Calculated properties

## amorphous InGaZnO4, O atom (bonded to 1 In and 2 Ga; 3.14 Å from the defect) at an O vacancy (charge +2; the missing O was bonded to 3 In and 1 Ga; nearest metals In at 2.2 Å, Ga at 2.4 Å, In at 2.4 Å, In at 2.6 Å and Ga at 3.4 Å)
r²SCAN results
remark: not checked against measurements; a learned potential made the glass; without the cell's charged background, about 0.2 eV higher per unit of positive charge; with the core hole its sign may differ
initial-state O 1s binding-energy shift (relative to its element's mean in the defect-free film): 0.42 eV
initial-state O 1s binding-energy shift (relative to the same atom without the defect): 0.17 eV